Calculated properties

Task: estimate the r2SCAN meta-GGA result for monoclinic lead(II) arsenate [P2₁/c, no. 14].
Answer: ν of the strongest IR band 723 cm^-1, integrated IR intensity (strongest peak) 1376 km/mol, sum of infrared (IR) band intensities 9392 km/mol and maximum polar-mode LO frequency ωLO 881 cm^-1

Task: estimate the r2SCAN and r2SCAN+rVV10 result for monoclinic C₈H₄O₄Sn [C2, no. 5].
Answer: high-frequency dielectric constant 3.36, ε_ionic 2.32, n 1.83, birefringence 0.237, sub-bandgap reflectance 0.086 and clamped-ion polarisability 19.7 Å³ per formula unit

Task: estimate the r2SCAN + spin-orbit coupling result for holes in rhombohedral KO₂Sc [R3̄m, no. 166].
Answer: 600 K Seebeck coefficient when doped to 1e+18 carriers per cubic centimeter 799 uV/K, 600 K Seebeck coefficient when doped to 1e+19 carriers per cubic centimeter 601 uV/K, 600 K Seebeck coefficient when doped to 1e+20 carriers per cubic centimeter 404 uV/K and 600 K Seebeck coefficient when doped to 1e+21 carriers per cubic centimeter 221 uV/K

Q: What does HSE06 + spin-orbit coupling give for holes in monoclinic As₃GeInZn [Cm, no. 8]?
A: The maximum PF/τ at 300 K with a Seebeck coefficient of at least 100 μV/K in magnitude is 4.4 ×10¹⁰ W/(m K² s), the maximum PF/τ at 600 K with a Seebeck coefficient of at least 100 μV/K in magnitude is 19 ×10¹⁰ W/(m K² s) and the maximum PF/τ at 900 K with a Seebeck coefficient of at least 100 μV/K in magnitude is 41 ×10¹⁰ W/(m K² s).

Task: estimate the r2SCAN meta-GGA result for monoclinic copper selenate [C2/c, no. 15] (at T = 600 K).
Answer: κL along a in a single 100 nm grain 3.2 W/mK, κL ∥ b (within one 100 nm grain) 1.1 W/mK and grain-interior phonon thermal conductivity parallel to c at 100 nm grain size 2.5 W/mK

Q: What does r2SCAN+rVV10 and r2SCAN give for Sr2AuSb [Fm-3m]?
A: The mean longitudinal optical phonon energy is 18 meV.

Task: estimate the r2SCAN + spin-orbit coupling result for Ba2SiTe4 [P21/m].
Answer: intrinsic Seebeck coefficient along the direction of highest electrical conductivity at 600 K 435 uV/K, intrinsic Seebeck coefficient along the direction of highest electrical conductivity at 900 K 299 uV/K, intrinsic S at T = 600 K along the principal axis with the second-largest σ -730 uV/K, intrinsic S at T = 900 K along the principal axis with the second-largest σ -570 uV/K, Seebeck coefficient S of the undoped material at 600 K along the principal axis of lowest conductivity 786 uV/K and Seebeck coefficient S of the undoped material at 900 K along the principal axis of lowest conductivity 489 uV/K

Task: estimate the r2SCAN meta-GGA result for rhombohedral CBBF [R32, no. 155].
Answer: highest linear electro-optical (Pockels) coefficient 0.43 pm/V, max. electro-optic FOM (n³r) 1.48 pm/V and highest n³r normalized by the relative permittivity in the field direction 0.30 pm/V